Simulation summary

Formula & Symmetry & Case & Theory & Remark & Result \\
\hline
RbKS & Pnma & neutral K vacancy, K-rich & r2SCAN+rVV10 & - & unrelaxed formation energy E$_{f}$ 3.31 eV \\
Sr$_{2}$NdTaO$_{6}$ & P2$_{1}$/c & antisite neodymium on the strontium sublattice, at the allowed chemical potentials that minimize its formation energy & r2SCAN with HSE06 band edges & further charges may be stable & charge-state +1 formation energy (E$_{F}$ at the VB maximum) -3.83 eV; charge-state 0 formation energy (E$_{F}$ at the VB maximum) 1.08 eV \\
ordered BeGeAs$_{0.5}$P$_{1.5}$ & C2 & (001) facet, outermost layer a half-occupied layer of As, subsurface Be, from the bulk band edges & HSE & - & ionization potential (IP) 5.06 eV \\
ilmenite-type NiMnO3 & R-3 & (01-12) surface, ending in O over O and Ni, from the bulk band edges & HSE & - & ionization potential (IP) 7.29 eV \\